Computed values

r²SCAN ΔSCF on r²SCAN+rVV10 geometries predicts that a surface N atom (bonded to 2 H and Si, and to Al of the adsorbate; donating 2 H bonds to N; 0.1 Å above the adsorbate-free surface's top heavy atom) beside intact adsorbed AlMe3 on Si$_3$N$_4$(10-10) (β phase, NH$_2$: 4.5 nm⁻², NH: 4.5 nm⁻²) (adsorbed at an areal density of 0.76/nm²) (remark: its lab check passed, but had no case like this) has a N 1s core-level binding energy (CLBE, from the surface's pre-adsorption vacuum level, aligned to one measured peak) of 402.79 eV, a binding energy offset of the nitrogen 1s photoemission peak from the substrate's own peak of 1.44 eV, a N 1s initial-state shift vs. the substrate line of 0.78 eV and a screening component of the substrate-referenced nitrogen 1s binding-energy shift of 0.66 eV.
HSE06 ΔSCF on r²SCAN+rVV10 geometries gives an N atom (in a molecule with no bond to the surface; bonded to H and 2 Si; accepting an H bond from O, donating an H bond to O) of intact adsorbed SiMe3(NHSiMe3) on Si(100)-(2×1) with one OH and one H coadsorbed on each dimer in a non-alternating arrangement along the row (adsorbed at an areal density of 0.85/nm²) (remark: its lab check passed, but had no case like this; the surface is metastable, as it has a lower form) a N 1s core-level binding energy (CLBE, from the surface's pre-adsorption vacuum level, aligned to one measured peak) of 402.38 eV.
r²SCAN ΔSCF on r²SCAN+rVV10 geometries predicts that an N atom (in C2H9N2Si; bonded to 2 H and Si; accepting an H bond from O, donating an H bond to O) of the adsorbed product of the step O-SiH(NMe2)2* + NH3 → O-SiH(NH2)(NMe2)* + HNMe2 (earlier: SiH(NMe2)3 binds at O-H and loses NMe2 as HNMe2) on hydroxylated α-cristobalite SiO$_2$(101) (single silanols, 4.9 OH/nm²) (adsorbed at an areal density of 0.61/nm²) (remark: its lab check passed, but had no case like this; the product may have lower forms) has a N 1s core-level binding energy (CLBE, from the surface's pre-adsorption vacuum level, aligned to one measured peak) of 404.81 eV.
RPBE ΔSCF on r²SCAN+rVV10 geometries predicts that a surface N atom (bonded to 5 Ti, and to Al of the adsorbate; 0.1 Å below the adsorbate-free surface's top heavy atom) beside the adsorbed product of the step AlMe2* → AlMe* + Me* (earlier: AlMe3 monomer dissociates at its bond to Me) on clean (100) surface of TiN (adsorbed at an areal density of 0.86/nm²) (remark: its lab check passed, but had no case like this; the program warned about the relaxation's electronic state; the product may have lower forms) has an E$_B$(N 1s) (E$_F$ = 0, calibrated to one experimental line) of 397.12 eV and a binding energy offset of the nitrogen 1s photoemission peak from the substrate's own peak of -0.10 eV.
PBEsol ΔSCF on r²SCAN+rVV10 geometries predicts that an N atom (bonded to 2 C and Sn; N-C 1.44 to 1.45 Å, N-Sn 2.08 Å) of intact adsorbed Sn(NMe2)4 on hydroxyl-covered monoclinic HfO$_2$(-111) with OH densities of 2.3 nm⁻² (terminal) and 2.3 nm⁻² (bridging) (adsorbed at an areal density of 0.76/nm²) (remark: its lab check passed, but had no case like this; at best metastable, as a reacted form is lower) has a N 1s core-level binding energy (CLBE, from the surface's pre-adsorption vacuum level, aligned to one measured peak) of 402.50 eV.
r²SCAN ΔSCF on r²SCAN+rVV10 geometries predicts that a surface N atom (bonded to 3 Al, and to Ti of the adsorbate; 0.1 Å above the adsorbate-free surface's top heavy atom) beside the adsorbed product of the step TiCl4 → TiCl3* + Cl* on clean (10-10) surface of AlN (adsorbed at an areal density of 1.08/nm²) (remark: its lab check passed, but had no case like this; the product may have lower forms) has a N 1s core-level binding energy (CLBE, from the surface's pre-adsorption vacuum level, aligned to one measured peak) of 401.45 eV, a binding energy offset of the nitrogen 1s photoemission peak from the substrate's own peak of 0.34 eV, a N 1s initial-state shift vs. the substrate line of 0.60 eV and a screening component of the substrate-referenced nitrogen 1s binding-energy shift of -0.26 eV.
r²SCAN ΔSCF on r²SCAN+rVV10 geometries predicts that an N atom (bonded to 5 Ta of the surface) of adsorbed atomic N on clean Ta(110) (adsorbed at an areal density of 0.81/nm²) has an E$_B$(N 1s) (E$_F$ = 0, calibrated to one experimental line) of 397.08 eV.